DFT results

* titanium orthosilicate [C2], uniaxial strain ε = +1.5% along [001]: HSEsol computed band gap 5.37 eV
* Na4SSe [P4/mmm], +2% (001) biaxial strain, out-of-plane dimension fixed: PBE0@PBE computed band gap 3.77 eV
* Li4AlGa3O8 [P1], +1.2% biaxial strain parallel to (001): HSE06@PBE computed band gap 5.41 eV
* Sr3SnZr2O9 [Cmmm], at 12 GPa: PBEsol computed band gap 4.00 eV
* Sn5SSe2Te2 [Imm2], +3% (100) biaxial strain, out-of-plane dimension fixed: PBE (remark: doubtful: so small a gap may close between the k-points) computed band gap 0.06 eV
* TiTa2Nb2N5 [C2/m], +1% biaxial strain parallel to (001): PBE computed band gap 0.00 eV
* SnPtS4 [P3m1]: LDA computed band gap 0.26 eV
* Sn4GeSeTe4 [R3m], at 4.5 GPa: r²SCAN (remark: doubtful: the gap is so narrow that the bands may be crossed or inverted) computed band gap 0.03 eV